Simulation summary

When CaMnCr$_{4}$Se$_{8}$ [No. 216] (+1% uniaxial deformation along [111]) is calculated with r²SCAN+rVV10, the max. atomic spin moment m$_{s}$ is 4.475 Bohr magnetons.
When FeF$_{4}$ [No. 65] (+1.5% uniaxial deformation along [100]) is calculated with LC-ωPBE (remark: not the ground state), the max. atomic spin moment m$_{s}$ is 3.246 Bohr magnetons.
When Au$_{2}$RuBr$_{6}$ [No. 148] is calculated with rVV10, the max. atomic spin moment m$_{s}$ is 0.477 Bohr magnetons.
When Fr$_{2}$MoCuI$_{6}$ [No. 225] is calculated with mBJ (remark: not the ground state), the max. atomic spin moment m$_{s}$ is 2.565 Bohr magnetons.
When MoN$_{2}$F$_{4}$ [No. 2] (+0.8% uniaxial deformation along [100]) is calculated with LDA, the max. atomic spin moment m$_{s}$ is 0.966 Bohr magnetons.
When Cu2CrInO4 [C2/m] is calculated with PBEsol+U (remark: not the ground state), the max. atomic spin moment m$_{s}$ is 2.782 Bohr magnetons.
When WV3S8 [P-6m2] is calculated with HISS, the max. atomic spin moment m$_{s}$ is 1.139 Bohr magnetons.
We ran PBEsol on CuAgCoBr4 [I-4] (+3% uniaxial strain along [110]) and found that its max. atomic spin moment m$_{s}$ is 2.284 Bohr magnetons, its strain energy per atom is 1.272 meV per atom and its uniaxial normal stress (compression negative) is 0.528 GPa.
We ran HISS on CaCrOSe [No. 31] and found that its max. atomic spin moment m$_{s}$ is 3.099 Bohr magnetons.
When VGaF$_{6}$ [No. 148] (+2.25% (0001) biaxial strain) is calculated with LDA+U, the max. atomic spin moment m$_{s}$ is 1.844 Bohr magnetons.
We ran HSE06 on HfCrSi$_{2}$C$_{4}$ [No. 156] (at the lattice parameters of HfMoSi$_{2}$C$_{4}$) and found that its max. atomic spin moment m$_{s}$ is 2.158 Bohr magnetons.
When CrAlS$_{3}$ [No. 36] (at the lattice parameters of CrAlSe$_{3}$) is calculated with LDA, the max. atomic spin moment m$_{s}$ is 2.776 Bohr magnetons.
We ran LDA+U on Cu$_{2}$FeCl$_{4}$ [No. 121] and found that its max. atomic spin moment m$_{s}$ is 3.691 Bohr magnetons.
We ran HSE06 on Eu$_{2}$CdBi$_{2}$ [No. 36] (remark: doubtful: it relaxed to a cell whose proportions differ from the given one's by over 8%) and found that its max. atomic spin moment m$_{s}$ is 7.002 Bohr magnetons.
When MgVO$_{2}$ [No. 12] is calculated with PBEsol, the max. atomic spin moment m$_{s}$ is 2.163 Bohr magnetons, the G$_{H}$ is 109.5 GPa, the Young's modulus (Voigt–Reuss–Hill average) is 268.9 GPa, the Poisson's ratio (Hill) is 0.227, the polycrystalline longitudinal sound velocity is 8.047 km s⁻¹ and the polycrystalline transverse sound velocity is 4.780 km s⁻¹.
When FeCuC$_{5}$N$_{6}$O [No. 107] (+2.4% (001) biaxial strain) is calculated with PBEsol, the max. atomic spin moment m$_{s}$ is 0.665 Bohr magnetons, the strain energy per atom is 11.70 meV per atom and the mean in-plane stress σ$_{∥}$ (positive = tensile) is 3.802 GPa.